CoTe5 (space group P2/m), at 3 GPa
functional: DFT (LDA)
average DOS within approximately ±0.2 eV of the Fermi level: 0.602 states/eV per atom

Pt5Sn (space group P-1)
functional: vdW-DF3-opt2
volume: 16.0 Å^3/atom